First-principles data

| Formula | Space group | Case | Theory | Remark | Result | observed |
|---|---|---|---|---|---|---|
| hexagonal TaWS2Se2 | P-6m2, no. 187 | Br_S, 1 out of 8 | r2SCAN+rVV10 | doubtful: it includes the strain energy of another functional's geometry | substitutional energy 1.4 eV | - |
| (11-20) trigonal ordered Mg0.5Zn0.5Se surface | P3m1, no. 156 | 6.1 Å thin film | DFT-PBEsol | - | CBM depth below vacuum 3.5 eV | - |
| InAlO3 | P63/mmc | neutral F interstitial, 30-atom cell | DFT-PBE | - | greatest distance moved by any host atom 1.397 Å | - |
| cubic Pd (palladium) | Fm-3m, no. 225 | (111) surface plane, 4.5 Å thin film | WC | doubtful: it includes the strain energy of another functional's geometry | surface energy 1.6 J/m2 | Pd (fcc, Fm-3m): mean surface energy = 2.1 J/m² |
| (11-20) trigonal Al3SbAs2 surface | P3m1, no. 156 | 6.3 Å thin film | WC | doubtful: it includes the strain energy of another functional's geometry | surface energy 0.8 J/m2 | - |
| FeAs2 | Pnnm | neutral As-on-Fe antisite, 24-atom cell, Fe-rich | DFT-PBEsol | - | defect formation enthalpy ΔHf 4.3 eV | - |
| NaBi | - | (110)-cut slab, approximately 12 Å thick, {100} in cubic notation | RPBE | - | E_vac − EF 3.4 eV | - |
| hexagonal NbP (niobium phosphide) | P-6m2, no. 187 | (11-20) surface plane, 6.7 Å thin film | PET-MAD-S 1.6 (machine-learned potential) | - | surface energy 2.5 J/m2 | - |
| tetragonal NaAlSi | P4/nmm, no. 129 | Ga_Al, 1 out of 8 | DFT-PBEsol | - | substitutional energy 0.2 eV | - |
| rhombohedral ordered Hg0.5Zn0.5Se0.5Te0.5 | R3m, no. 160 | - | DFT (LDA) | doubtful: it includes the strain energy of another functional's geometry | ΔEf -0.3 eV atom⁻¹ | - |
| NaIn | Pm-3m | - | DFT-PBE | - | DOS near EF (about ±0.4 eV) 0.504 states/eV per atom | - |
| Heusler MnCo2Sb | Fm-3m | (110) surface, 8.4 Å film | DFT-PBEsol | - | E_vac − EF 4.6 eV | - |
| BiSbTe3 | - | neutral Te_Sb in a sheet, 20-atom cell, chemical potentials of the pure elements | r2SCAN+rVV10 | doubtful: it includes the strain energy of another functional's geometry | defect formation enthalpy ΔHf 1.1 eV | - |
| (100) α-LiSiNO surface | - | 10.4 Å thin film | DFT-PBEsol | - | mean nearest-neighbor separation 1.697 Å; extent of the slab's atomic coordinates along the surface normal 8.840 Å; smallest interatomic separation 1.581 Å | - |
| monoclinic Sc4In3N7 | C2/m, no. 12 | - | r2SCAN+D3(BJ)-ATM | - | computed largest eigenvalue gap in the neighborhood of the Fermi level 1.776 eV; computed E_LUMO − E_HOMO 1.776 eV | - |
| Hg3Te2Br2 | I213 | S substituting for Te, 1 in 8 | DFT-PBE | - | computed E_LUMO − E_HOMO 1.927 eV | - |